First-principles data

formula  theory  result
cubic LaCd(100)/orthorhombic SrRuO$_{3}$(010) interface  r2SCAN+rVV10  work of separation 5.64 J/m2; closest atomic contact across the interface 2.33 angstrom; Φ(LaCd) − Φ(SrRuO$_{3}$) -1.95 eV
In0.625Al0.375As0.6875Sb0.3125/InAs0.8125Sb0.1875 on GaSb(110)  HSE06+SOC  CBO (InAs$_{0.8125}$Sb$_{0.1875}$ relative to In$_{0.625}$Al$_{0.375}$As$_{0.6875}$Sb$_{0.3125}$) -0.483 eV; VBO (In$_{0.625}$Al$_{0.375}$As$_{0.6875}$Sb$_{0.3125}$ relative to InAs$_{0.8125}$Sb$_{0.1875}$) -0.088 eV; computed E$_{g}$(In$_{0.625}$Al$_{0.375}$As$_{0.6875}$Sb$_{0.3125}$) 0.699 eV; computed E$_{g}$(InAs$_{0.8125}$Sb$_{0.1875}$) 0.129 eV